DFT results

Formula	Symmetry	Case	Method	Result	experiment
HfSiO4	No. 65	-	HSE06@PBE	theoretical band gap 3.78 eV	HfSiO4 (amorphous): band gap 6.0 eV
MoSe2	-	free-standing 2D crystal	PBEsol	mean electron mass 0.52 m_e	-
In3GaSe4	No. 121	+0.5% biaxial strain in the (001) plane	CHGNet 0.3.0 (machine-learned potential)	volume 28.2 Å³/atom	-
Ti3V3Al2C4	P3m1	-	PBEsol	volume 11.5 Å³/atom	-